HSE gives Ag at the B position in zincblende BAs a d_min(Ag–As), q = +1 of 2.35 Å, a silver displacement from the lattice site in the +1 charge state of 0.09 Å, a d_min(Ag–As), q = 0 of 2.33 Å, a silver displacement from the lattice site in the 0 charge state of 0.07 Å, a d_min(Ag–As), q = -1 of 2.32 Å and a silver displacement from the lattice site in the -1 charge state of 0.08 Å.